Calculated properties

[r²SCAN] YPt2/CdSe(0001) contact: interface energy = -0.02 J/m²
[r²SCAN] P substituting for Si at the Si(110)/SiO2 interface (graded model), at a coverage of 1.59 × 10¹⁴ atoms cm⁻² (remark: a nearly equal site gives another shift; energies inside the oxide are probably several eV too high; an idealized interface; this method failed its lab check): energy relative to the main interface site (in place of Si, in the interior of Si) = 0.01 eV, energy relative to the main interface site (in place of Si, in the fifth atomic layer of Si) = 0.02 eV, energy relative to the main interface site (in place of Si, in the second atomic layer of Si) = 0.00 eV, energy relative to the main interface site (in place of Si, in the first atomic layer of Si) = 1.13 eV, energy relative to the main interface site (in place of Si, in the interior of SiO2) = 4.83 eV, energy relative to the main interface site (in place of O, in the interior of SiO2) = 1.07 eV